DFT results

Calculations on GeSi7 (No. 8) (at 1 GPa) with Tersoff (force field) yield a mean atomic volume of 20.1 Å³/atom.
Calculations on MgZnO2 (magnesium zinc oxide) (No. 38) with MACE-MPA-0 (machine-learned potential) yield a mean atomic volume of 9.9 Å³/atom.